Computed values

Q: What does r²SCAN give for Zn35MoO36 (space group P3m1) (remark: the magnetic order is undecided)?
A: The largest atomic moment is 0.99 μB, the magnetisation is 0.03 T, the size of the spin polarisation at Fermi level is 7 % and the lead of parallel spins over the best other order is 0.0 meV per magnetic atom.